Simulation summary

At the r2SCAN+D3(BJ) level, LaAuTi2O6 (space group P4/mmm) shows an electron effective mass of 0.48 m₀.

At the SCAN level, GeSi5C6 (space group P3m1) shows an electron effective mass of 0.44 m₀.

At the GGA-PBEsol level, marcasite-type RuAs2 (space group Pnnm) (+1.5% uniaxial strain along [010]) shows an electron effective mass of 0.75 m₀.

According to GLLB-SC, GaAlInB5N8 (space group Pm) (-0.75% (001) biaxial strain) has an electron effective mass of 0.74 m₀.

At the GGA-PBEsol level, Cu3In2AlO6 (space group C2/m) (+3% (010) biaxial strain) shows an electron effective mass of 0.48 m₀.

At the GGA-PBEsol level, yttrium oxyselenide (space group P-3m1) (ε_[0001] = -1%, uniaxial) shows an electron effective mass of 0.62 m₀.

According to GGA-PBE, Cs2ClBr (space group P4mm) (-1.5% (001) biaxial strain) has an electron effective mass of 0.34 m₀.

At the rSCAN level, ZrTi3O8 (space group P-4m2) shows an electron effective mass of 0.74 m₀.

According to GGA-PBE, thallium hexachlorostannate (space group Fm-3m) has an electron effective mass of 0.55 m₀.

According to PBE+D3(BJ), V2Mo2O11 (space group R-3m) has an electron effective mass of 0.65 m₀.

According to GGA-PBEsol, aluminum niobate (space group P21/c) (external pressure of 9 GPa) (remark: doubtful) has an electron effective mass of 1.08 m₀.

At the LAK level, HfZrTi2O8 (space group C2/m) (-0.5% (100) biaxial strain) shows an electron effective mass of 0.99 m₀.

According to r²SCAN, MgZnSe2 (space group Cm) has an electron effective mass of 0.18 m₀.

At the GGA-PBE level, AgYS2 (space group R-3m) (on the lattice of KYS2) shows an electron effective mass of 0.22 m₀.

At the GGA-PBEsol level, InScN2 (space group P3m1) (+2% [1-100] uniaxial strain, lateral dimensions fixed) shows an electron effective mass of 0.19 m₀.

According to GGA-PBE, Na4LiH5 (space group I4/mmm) has an electron effective mass of 0.57 m₀.

At the rev-vdW-DF2 level, ruthenium tetroxide (space group C2/c) (ε_[001] = -0.8%, uniaxial) shows an electron effective mass of 2.41 m₀.

At the GLLB-SC level, SnSi3O8 (space group C2/m) (+1% (100) biaxial strain) shows an electron effective mass of 0.42 m₀.

According to GGA-PBE, MgGeSi2O6 (space group R3) (remark: doubtful) has an electron effective mass of 1.20 m₀.

According to GGA-PBEsol, Ta3NbO10 (space group Amm2) (-1.2% (001) biaxial strain) has an electron effective mass of 0.95 m₀.

At the r2SCAN+D3(BJ) level, BAlAsSb (space group R3m) shows an electron effective mass of 0.33 m₀.

At the GGA-PBEsol level, SrPbTi2O6 (space group P4/mmm) (+2.25% (001) biaxial strain) (remark: doubtful) shows an electron effective mass of 0.64 m₀.

At the r²SCAN level, YInGa2N4 (space group Cm) shows an electron effective mass of 0.14 m₀.

At the GGA-PBEsol level, Cu2AlGaO4 (space group P312) shows an electron effective mass of 0.55 m₀.

According to GGA-PBEsol, Na3Ag3O2I2 (space group P-4m2) (-2% (001) biaxial strain) has an electron effective mass of 0.22 m₀.

At the GGA-PBE level, GeSi2O6 (space group C222) (+0.5% uniaxial strain along [010]) shows an electron effective mass of 0.54 m₀.

According to r²SCAN, niobium oxide arsenate (space group P4/nmm) (using the NbPO5 cell parameters) has an electron effective mass of 1.05 m₀.

According to DFT-LDA, Na5AgF6 (space group P2/m) (ε_[100] = +0.8%, uniaxial) has an electron effective mass of 0.68 m₀.

According to GGA-PBE, AuLi7O4 (space group R-3m) (external pressure of 16 GPa) has an electron effective mass of 1.03 m₀.

In experiments on SiO2 (amorphous), the electron mass is 0.5 m_e (film, tunnelling effective mass, thermally grown thin oxide, Fowler-Nordheim tunnelling). According to GLLB-SC, SiO2 (space group C2/c) (-0.75% uniaxial strain along [100]) has an electron effective mass of 0.58 m₀.

At the PBEsol+D3 level, Si2CO6 (space group C222) shows an electron effective mass of 0.62 m₀.

According to r2SCAN+rVV10, Sn4Se3S5 (space group Cm) has an electron effective mass of 0.52 m₀.